compound  symmetry  system  lab value  theory  remark  ionization energy [eV]
Sn4PbS3Te2 (11-20)  R3m  6.5 Å thin film  -  PW91  -  4.37
SiO2 (010)  Cc  4.4 Å thin film  SiO2 (amorphous): ionisation energy = 9.4 eV  DFT (PBE)  -  8.26
scheelite SrWO4 (001)  I41/a  8.9 Å thin film  -  DFT (r2SCAN)  -  7.56
baddeleyite-type NbNO (001)  P21/c  5.1 Å thin film  -  DFT (PBE)  -  6.76
MgZn3S2Se2  P3m1  (11-20) surface, 8.0 Å film  -  PW91  -  6.06
GaInAsBi (11-20)  R3m  8.9 Å thin film  -  DFT (PBEsol)  -  4.37
quartz-type GeO2 (0001)  -  9.6 Å thin film  -  DFT (PBEsol)  -  8.29
SnGe4Si  P3m1  (11-20) surface, 8.2 Å film, hydrogen-capped  -  PW91  -  4.56
monoclinic Cu2GeS3 (010)  -  16.7 Å thin film  -  DFT-LDA  -  5.29
HfO2 (hafnium oxide)  Pca21  (100) facet, 5.2 Å thin film  -  DFT (PBE)  -  7.37
MnI2  P-3m1  sheet, 2 layers  -  DFT-LDA  not the ground state  5.48
Pt4SSe7  Pm  two-dimensional structure, 2 ML  -  vdW-DF-cx  doubtful  4.89
SnPtSeS3  -  two-dimensional structure  -  DFT (PBEsol)  -  5.76
LaY3O6 (lanthanum yttrium oxide)  P3m1  (11-20) facet, 5.6 Å thin film  -  DFT (r2SCAN)  -  4.14
Si2CGe (100)  Pmn21  8.4 Å thin film  -  DFT (r2SCAN)  -  5.09
Sb3GaSe3STe2  -  two-dimensional structure  -  DFT (PBEsol)  doubtful  4.91
wurtzite AlP (10-10)  -  6.7 Å thin film  -  hybrid DFT (HSE06)  -  6.24
Ge2SbAuTe5 (11-20)  P3m1  8.6 Å thin film  -  DFT (PBEsol)  -  4.64
Cd2ZnS2Se (100)  I-4m2  4.1 Å thin film  -  PBE0@PBE  -  6.64
Sc2GaAlN4 (scandium gallium aluminum nitride)  P3m1  (11-20) facet, 5.0 Å thin film  -  DFT (PBEsol)  -  4.41
AlNO4 (100)  P21  7.8 Å thin film  -  DFT-LDA  -  8.29
InGaAs2 (indium gallium arsenide)  Pmn21  (100) facet, 16.5 Å thin film  -  DFT (PBEsol)  -  4.89
W4S3O5  -  neutral O vacancy (V_O) (site 3 of 4) in a sheet, 36-atom simulation cell  -  DFT (PBEsol)  doubtful  5.18
BiSbSe2Te  C2/m  two-dimensional structure, 2 ML  -  vdW-DF-cx  -  5.40